Within r2SCAN, Zr3Co4Si4 (space group I4/mmm) is found to have a shear modulus G of 118 GPa and an elastic modulus (E) of 292 GPa.
Within HSE06, ZnP2 (space group I4_1/amd) is found to have a heat of formation of -0.12 eV atom⁻¹. When ZnP2 (phase not stated) is measured, the formation enthalpy is -101.7 kJ/mol (298 K, relative to white phosphorus).